Calculated properties

We ran r²SCAN+rVV10 on W(110) slab, initially bare, with Br surface coverage of 4.7 atoms per square nanometre (0.85 nm² slab cell) (remark: from a provisional projection) and found that its mean ICOHP in the starting surface of the tungsten–tungsten back bonds that remain intact, surface W subsequently bonded to 1 added Br is -2.60 eV and its mean ICOHP of remaining tungsten–tungsten back bonds after the modification at surface W attached to 1 added Br is -2.51 eV.